MACE-MPA-0 (machine-learned potential) gives the titanium niobium tantalum carbide TiNb2TaC4 (No. 123) a Hill-averaged shear modulus G_H of 203.3 GPa, an isotropic Young's modulus in the Voigt–Reuss–Hill (VRH) scheme of 505.1 GPa, an elastic stiffness constant C11 of 677.8 GPa, an elastic stiffness constant C12 of 156.5 GPa, an elastic stiffness constant C13 of 150.6 GPa and an elastic stiffness constant C33 of 665.7 GPa.
PET-OMat-S (machine-learned potential) predicts that intermetallic TiCuGa (No. 189) has a Hill-averaged shear modulus G_H of 59.20 GPa, an isotropic Young's modulus in the Voigt–Reuss–Hill (VRH) scheme of 153.0 GPa, an elastic stiffness constant C11 of 194.5 GPa, an elastic stiffness constant C12 of 75.95 GPa, an elastic stiffness constant C13 of 103.0 GPa and an elastic stiffness constant C33 of 154.2 GPa.
MACE-MPA-0 (machine-learned potential) gives intermetallic Ni5Cu3Au (No. 44) a Hill-averaged shear modulus G_H of 67.72 GPa, an isotropic Young's modulus in the Voigt–Reuss–Hill (VRH) scheme of 178.3 GPa, a maximum zone-centre vibrational frequency of the computational cell of 241.3 cm-1, an excess enthalpy over a mechanical mixture of I4/mmm Ni5Cu4 and I4/mmm Ni5Au4 of 0.178 meV/atom, a ν_VRH of 0.317 and a v_L (polycrystal) of 4.918 km/s.
MACE-MPA-0 (machine-learned potential) gives the tantalum chromium molybdenum carbide TaCrMo4C4 (No. 10) a Hill-averaged shear modulus G_H of 118.8 GPa, an isotropic Young's modulus in the Voigt–Reuss–Hill (VRH) scheme of 310.9 GPa, a maximum zone-centre vibrational frequency of the computational cell of 597.1 cm-1, an excess enthalpy over a mechanical mixture of R-3m TaMo2C2 and R-3m CrMo2C2 of -0.328 meV/atom, a ν_VRH of 0.308 and a v_L (polycrystal) of 6.651 km/s.
MACE-MPA-0 (machine-learned potential) gives intermetallic WIrRh (No. 11) a Hill-averaged shear modulus G_H of 169.9 GPa, an isotropic Young's modulus in the Voigt–Reuss–Hill (VRH) scheme of 441.7 GPa, a ν_VRH of 0.300, a v_L (polycrystal) of 5.737 km/s, a polycrystalline transverse sound velocity of 3.068 km/s and an elastic-constant Debye temperature T_D of 416.6 K.
PET-OMat-S (machine-learned potential) gives Sc4C3 (I-43d) a Hill-averaged shear modulus G_H of 43.46 GPa, an isotropic Young's modulus in the Voigt–Reuss–Hill (VRH) scheme of 115.2 GPa, an elastic stiffness constant C11 of 151.3 GPa, an elastic stiffness constant C12 of 89.60 GPa, an elastic stiffness constant C44 of 54.67 GPa and a ν_VRH of 0.326.
DFT (PBEsol) gives the indium gallium aluminum antimonide InGa4AlSb6 (No. 8) a Hill-averaged shear modulus G_H of 28.48 GPa, an isotropic Young's modulus in the Voigt–Reuss–Hill (VRH) scheme of 71.93 GPa, a ν_VRH of 0.263, a Vickers hardness predicted by an empirical model of 4.301 GPa and a v_L (polycrystal) of 4.050 km/s.
MACE-MPA-0 (machine-learned potential) predicts that intermetallic Ni3In4 (No. 12) has a Hill-averaged shear modulus G_H of 31.22 GPa, an isotropic Young's modulus in the Voigt–Reuss–Hill (VRH) scheme of 81.88 GPa, a ν_VRH of 0.311, a v_L (polycrystal) of 3.743 km/s, a polycrystalline transverse sound velocity of 1.960 km/s and an elastic-constant Debye temperature T_D of 246.6 K.
PET-OMat-S+D3(BJ) (machine-learned potential) predicts that Cd2STe (I-42d) has a Hill-averaged shear modulus G_H of 12.98 GPa, an isotropic Young's modulus in the Voigt–Reuss–Hill (VRH) scheme of 35.65 GPa, an elastic stiffness constant C11 of 57.05 GPa, an elastic stiffness constant C12 of 41.91 GPa, an elastic stiffness constant C13 of 42.24 GPa and an elastic stiffness constant C33 of 55.42 GPa.
MACE-MPA-0 (machine-learned potential) predicts that intermetallic AuCu2Sn (No. 38) has a Hill-averaged shear modulus G_H of 11.05 GPa, an isotropic Young's modulus in the Voigt–Reuss–Hill (VRH) scheme of 31.82 GPa and a ν_VRH of 0.440.
MACE-MPA-0 (machine-learned potential) predicts that CoAg3Zn4 (P4/mmm) has a Hill-averaged shear modulus G_H of 30.44 GPa, an isotropic Young's modulus in the Voigt–Reuss–Hill (VRH) scheme of 82.16 GPa, an elastic stiffness constant C11 of 120.4 GPa, an elastic stiffness constant C12 of 67.59 GPa, an elastic stiffness constant C13 of 84.65 GPa and an elastic stiffness constant C33 of 105.1 GPa.
SevenNet-l3i5 (machine-learned potential) gives intermetallic MoCo3Ni4 (No. 139) a Hill-averaged shear modulus G_H of 92.94 GPa, an isotropic Young's modulus in the Voigt–Reuss–Hill (VRH) scheme of 247.7 GPa, an elastic stiffness constant C11 of 319.2 GPa, an elastic stiffness constant C12 of 219.6 GPa, an elastic stiffness constant C13 of 201.5 GPa and an elastic stiffness constant C33 of 337.7 GPa.
PBE0 gives Cs2CaZn2Se2S2 (No. 12) a Hill-averaged shear modulus G_H of 16.70 GPa, an isotropic Young's modulus in the Voigt–Reuss–Hill (VRH) scheme of 41.31 GPa, a maximum zone-centre vibrational frequency of the computational cell of 260.5 cm-1, a ν_VRH of 0.237, a v_L (polycrystal) of 3.373 km/s and a polycrystalline transverse sound velocity of 1.980 km/s.
DFT (PBEsol) gives Cu2SiS2Se (No. 44) a Hill-averaged shear modulus G_H of 35.13 GPa, an isotropic Young's modulus in the Voigt–Reuss–Hill (VRH) scheme of 92.92 GPa, a ν_VRH of 0.322, a v_L (polycrystal) of 5.433 km/s and a polycrystalline transverse sound velocity of 2.782 km/s.
r2SCAN meta-GGA gives ordered Sr0.5Ca1.5CuSb (No. 115) a Hill-averaged shear modulus G_H of 24.84 GPa, an isotropic Young's modulus in the Voigt–Reuss–Hill (VRH) scheme of 62.40 GPa, an excess enthalpy over a mechanical mixture of Fm-3m Sr2CuSb and Fm-3m Ca2CuSb of 8.581 meV/atom, a ν_VRH of 0.256, a v_L (polycrystal) of 4.107 km/s and a polycrystalline transverse sound velocity of 2.351 km/s.
PET-MAD-S 1.6 (machine-learned potential) predicts that ordered PdSnTe3.5Se0.5 (No. 1) has a Hill-averaged shear modulus G_H of 6.36 GPa, an isotropic Young's modulus in the Voigt–Reuss–Hill (VRH) scheme of 17.60 GPa, a maximum zone-centre vibrational frequency of the computational cell of 184.8 cm-1, a ν_VRH of 0.384, a v_L (polycrystal) of 2.265 km/s and a polycrystalline transverse sound velocity of 0.982 km/s.